an isolated Ru adatom at a close-packed step edge of W(110) was studied in r2SCAN+rVV10 (remark: the slab's magnetism may be an artefact), where its distance to the nearest W atom (at the step's foot) equals 2.41 Å, its Bader charge (at the step's foot) equals -0.66 e and its magnitude of its Hirshfeld spin moment (at the step's foot) equals 0.02 μB.